Computed values

compound & space group & case & method & ionization energy [eV] \\
\hline
Sr2GaSbP & No. 11 & (0 1 0) surface plane, 8.8 Å thin film & DFT-LDA & 4.1 \\
ScPdP & No. 62 & (0 1 0) surface plane, 7.6 Å thin film & HSE06 hybrid DFT & 4.3 \\